Calculated properties

| crystal | space group | functional | ΔH_f [eV atom⁻¹] |
|---|---|---|---|
| HfTiAl | P63/mmc | r2SCAN | -0.34 |